At the r²SCAN+rVV10 level, the reaction As-Se + NH3 → As-NH2 + H-Se of one molecule with one As-Se bond in glassy As₂Se₃ (one site picked for a low TS, d(As–Se) = 2.46 Å, CN(attacked As) = 3 Se, CN(leaving Se) = 2 As, θ(As–Se–As) = 91°, pre-reactive complex) (remark: a learned potential made the glass) shows a Bader charge on the attacked As atom of 0.50 e, a q_Bader(leaving Se) of -0.35 e, a Bader charge on the N atom of the molecule of -1.22 e and an atoms-in-molecules (AIM) net charge of the transferred hydrogen of 0.40 e.